Computed values

Compound	System	Functional	Remark	ΔE$_{seg}$ for the lowest-energy segregation site, bulk Rh interstitial reference (negative = attractive) [eV]
interfacial H at coincident Rh(111)/TiN(001)	Γ = 1/1.00 atoms/nm², 16:11 interface supercell, twisted by 4.3°, TiN lattice strained 2.4% and -0.8%	DFT (r2SCAN)	not checked against measurements; an idealized interface, with no sites tried inside the TiN	-0.24
boron impurity at the CSL Σ5 (210)[001] symmetric tilt boundary in fcc rhodium	area per solute atom of 0.81 nm²	DFT (r2SCAN)	this method missed its lab check	-1.20
B at the coincidence interface of Rh(111) with N-terminated wurtzite AlN(000-1)	one solute atom per 0.75 nm², matched at 4:3 surface cells, rotated by 30°, AlN strained by -0.1% and -0.1%	DFT (PBEsol)	not checked against measurements; an idealized interface, with no sites tried inside the AlN	-0.25
H at the coincidence interface of Rh(111) with two sheets of graphene	one solute atom per 0.81 nm², matched at 13:16 surface cells, rotated by 13.9°, graphene strained by -1.6% and -1.6%	RPBE+D4	not checked against measurements; an idealized interface, with no sites tried inside the graphene	-0.59
H at the Rh/TaN coincidence phase boundary, (111) plane of Rh against the Ta-terminated (0001) plane of WC-type TaN	Γ = 1/1.00 atoms/nm², 16:13 interface supercell, twisted by 13.9°, TaN lattice strained 1.5% and 1.5%	DFT (r2SCAN)	not checked against measurements; an idealized interface, with no sites tried inside the TaN	-0.49